Computed values

compound; symmetry; system; theory; remark; result
bixbyite In₂O₃; #206; interstitial O complexed with Mo replacing In (Oᵢ–Mo_In), in its lowest form at each charge; DD-r2SCAN; not checked against measurements; "lowest principal value of the elastic dipole tensor for q = +3, EF = E_VBM (positive = expansive) 3.9 eV; P2 (principal elastic dipole components ordered P1 ≤ P2 ≤ P3, positive = expansive), q = +3, EF = E_VBM 7.4 eV; largest principal value of the elastic dipole tensor in charge state +3 with the Fermi level at the VBM (positive for lattice expansion) 10.9 eV"
fcc Ni; -; Ta-vacancy complex (V_Ni–Ta_Ni), in the lowest form on its migration path; RPBE; this method missed its lab check; "lowest eigenvalue of the elastic dipole tensor (positive for lattice expansion) -0.3 eV; second-largest principal component of the elastic dipole tensor (positive if the defect expands the lattice) 2.5 eV; largest principal value of the elastic dipole tensor (positive for lattice expansion) 3.5 eV"